Calculated properties

Ni2Cu4SnSb7 (Pm); mBEEF (remark: doubtful: it includes the strain energy of another functional's geometry); ΔEf -0.06 eV atom⁻¹